Simulation summary

Task: estimate the PET-OMAD-S+D3(BJ) (machine-learned potential) result for Ga5BP6 (Pmm2).
Answer: bulk modulus 93 GPa

Q: What does r²SCAN+rVV10 give for ScSi$_2$NbO$_8$ (I$\bar{4}$)?
A: The computed smallest direct gap is 3.289 eV.

Task: estimate the LDA (VWN) result for VMoSiGe (Pmm2).
Answer: density of states within about 0.2 eV of the Fermi level 0.672 states/eV per atom

Task: estimate the PET-OMat-S (machine-learned potential) result for Cd3Y6Al2In (Immm).
Answer: lowest optical phonon at the zone centre (negative if imaginary) 41.60 cm⁻¹

Task: estimate the SevenNet-l3i5 (machine-learned potential) result for Ti$_2$PtIn (P4/mmm).
Answer: formation energy -0.46 eV/atom

Task: estimate the mTASK result for CaTe3 (Aea2).
Answer: hole mass (harmonic mean over directions) 0.838 m_e

Q: What does B3LYP give for SrHfF6 (Fm-3m)?
A: The computed band gap is 9.47 eV.

Task: estimate the MS0 result for ordered In$_{0.25}$Al$_{0.5}$Ga$_{0.25}$As$_{0.5}$Sb$_{0.5}$ (Pm).
Answer: volume 27.4 Å³/atom

Task: estimate the DFT (LDA) result for Nb$_5$Fe (P4/mmm) ((001) biaxial strain, ε = +1.6%).
Answer: magnetic moment 0.06 μB/atom

Task: estimate the DFT (LDA) result for PtAl4 (R-3m).
Answer: density of states within about 0.2 eV of the Fermi level 0.387 states/eV per atom

Q: What does vdW-DF2 give for PdCuSc$_2$ (Fm$\bar{3}$m)?
A: The density of states within about 0.2 eV of the Fermi level is 0.828 states/eV per atom and the mean Fermi velocity is 4.341 10⁵ m/s.

Q: What does RS-DDH+SOC give for Sc$_2$OSeF$_2$ (R$\bar{3}$m) (fixed Lu$_2$OSeF$_2$ cell)?
A: The computed band gap is 2.41 eV.